crystal; symmetry; theory; result
Fe1 Si2; No. 64; GLLB-SC; theoretical minimum direct gap minus fundamental gap from GLLB-SC 0.06 eV
Mn3 N1 Zn1; No. 221; DFT-PBEsol; "modulus of rigidity 117 GPa; Young's modulus (Y) 291 GPa"